Computed values

formula	symmetry	system	theory	remark	result	measured
LiSr2CuO4	P4/mmm	-	vdW-DF2	-	lowest zone-center optical phonon frequency (negative if imaginary) 103.9 1/cm	-
Nb3Ru5Ni4	Pmmm	-	MACE-MPA-0 (machine-learned potential)	-	lowest zone-center optical phonon frequency (negative if imaginary) 90.37 1/cm	-
C5H8F4N2O	C2/c	-	r²SCAN+rVV10	-	lowest zone-center optical phonon frequency (negative if imaginary) 17.97 1/cm	-
Al4GaP3As2	Cm	-	GFN1-xTB (tight binding)	-	lowest zone-center optical phonon frequency (negative if imaginary) 61.14 1/cm	-
VW3NiSi7	Pmm2	-	PET-OMat-S (machine-learned potential)	-	lowest zone-center optical phonon frequency (negative if imaginary) -92.23 1/cm	-
CaRuCuSi2	I-4m2	-	PET-OMat-S (machine-learned potential)	-	lowest zone-center optical phonon frequency (negative if imaginary) 150.1 1/cm	-
Ag2Cu5	I4/mmm	started as I4/mmm	PBEsol	-	lowest zone-center optical phonon frequency (negative if imaginary) 73.75 1/cm	-
SrGaF5	Immm	-	PET-MAD-S 1.6 (machine-learned potential)	-	lowest zone-center optical phonon frequency (negative if imaginary) 25.78 1/cm	-
COTe	R3m	uniaxially strained by -1% along [11-20]	rVV10	doubtful: the differences between the cells may be largely numerical noise or rounding	lowest zone-center optical phonon frequency (negative if imaginary) 80.30 1/cm	-
MnFe4Co4Ni	P4mm	-	PET-OMat-S (machine-learned potential)	-	lowest zone-center optical phonon frequency (negative if imaginary) 59.03 1/cm	-
PtPdNi3	Imm2	-	MACE-MPA-0 (machine-learned potential)	-	lowest zone-center optical phonon frequency (negative if imaginary) 93.53 1/cm	-
MoV3S6Se2	C2/m	-	PET-MAD-S 1.6 (machine-learned potential)	-	lowest zone-center optical phonon frequency (negative if imaginary) 81.22 1/cm	-
NbRuCoTi	F-43m	-	PBEsol	not the ground state	lowest zone-center optical phonon frequency (negative if imaginary) 173.5 1/cm	-
In3GaP3Sb	Amm2	-	MACE-MPA-0 (machine-learned potential)	-	lowest zone-center optical phonon frequency (negative if imaginary) 49.14 1/cm	-
rhombohedral CoLa2MnO6	-	-	MACE-MPA-0 (machine-learned potential)	-	lowest zone-center optical phonon frequency (negative if imaginary) 24.68 1/cm	-
C7H5AtO2	P21	-	PET-MAD-S 1.6+D3(BJ) (machine-learned potential)	-	lowest zone-center optical phonon frequency (negative if imaginary) 24.05 1/cm	-
Pd2Ni	P-3m1	-	PET-OMat-S (machine-learned potential)	-	lowest zone-center optical phonon frequency (negative if imaginary) 81.59 1/cm	-
RuInF6	R-3m	-	SevenNet-0 (machine-learned potential)	not the ground state	lowest zone-center optical phonon frequency (negative if imaginary) -73.69 1/cm	-
TiRh4In3	I4/mmm	-	MACE-MPA-0 (machine-learned potential)	doubtful: it relaxed to a cell whose proportions differ from the given one's by over 8%	lowest zone-center optical phonon frequency (negative if imaginary) 94.83 1/cm	-
Ta2NiSi2	P4/mbm	-	PET-OMat-S (machine-learned potential)	-	lowest zone-center optical phonon frequency (negative if imaginary) 46.75 1/cm	-
Ti2Fe2RhNiAl2	P-4m2	-	PET-OMat-S (machine-learned potential)	-	lowest zone-center optical phonon frequency (negative if imaginary) 158.3 1/cm	-
CH3SiNO	Pnma	at p = 2 GPa	HSE06+D3(BJ)	-	lowest zone-center optical phonon frequency (negative if imaginary) 64.40 1/cm	-
ordered Zr0.5Ti0.5O2	P-421m	-	PBEsol	-	lowest zone-center optical phonon frequency (negative if imaginary) 75.44 1/cm; mean electronic dielectric constant ε∞ 6.378; zero-frequency electronic refractive index (directional average) 2.526; birefringence n∥ − n⊥ relative to the optic axis 0.147	Zr0.5Ti0.5O2 (Pbcn): refractive index = 2.2 (film, at 500 nm)
layered LiCrO2	R-3m	-	MACE-MPA-0 (machine-learned potential)	not the ground state	lowest zone-center optical phonon frequency (negative if imaginary) 152.4 1/cm	-